[PBEsol ΔSCF on r²SCAN+rVV10 geometries] bare, unpassivated (10-10) AlN, surface Al atom (bonded to 3 N, and to Cl of the adsorbate; level with the adsorbate-free surface's top heavy atom; Al-N 1.79 to 1.90 Å, Al-adsorbate Cl 2.26 Å; one of 2 alike) beside the adsorbed product of the step TiCl4 → TiCl3* + Cl*, at a coverage of 1.08/nm² (remark: its lab check passed, but had no case like this; the product may have lower forms): binding energy offset of the aluminum 2p3/2 photoemission peak from the substrate's own peak = 0.34 eV
[PBEsol ΔSCF on r²SCAN+rVV10 geometries] pristine (0001) facet of α-phase Al2O3, surface Al atom (bonded to 3 O, and to S of the adsorbate; 0.4 Å above the adsorbate-free surface's top heavy atom) beside adsorbed atomic S, at a coverage of 0.73/nm² (remark: its lab check passed, but had no case like this): binding energy offset of the aluminum 2p3/2 photoemission peak from the substrate's own peak = 0.20 eV